Computed values

α-cristobalite SiO2(101) with 4.9 Q³ silanols/nm², C atom (in C13H17HfO4; bonded to 3 C and Hf) of the adsorbed product of the step O-Hf(MeCp)2(OMe)* + O3 → O-Hf(MeCp)(OMe)(MeCpO3)* (earlier: Hf(MeCp)2Me(OMe) binds at O-H and loses Me as CH4), at a coverage of 0.61/nm² / HSE06 ΔSCF on r²SCAN+rVV10 geometries (remark: its lab check passed, but had no case like this; the product may have lower forms) / C 1s BE (vs. E_vac of the adsorbate-free surface, one-point calibration to experiment) 290.66 eV